DFT results

PBEsol run on Mo diffusion along the coincidence interface of Ir(111) with Si-terminated 3C-SiC(111), matched at 4:3 surface cells, rotated by 30°, SiC strained by 1.9% and 1.9% (remark: the same calculation in r2SCAN missed its lab check; an idealized interface) finished: energy of the substitutional Mo above the most stable state of Mo there = 0.00 eV, energy of the pair of substitutional Mo and a vacancy on Ir sites above the most stable state of Mo there = 1.38 eV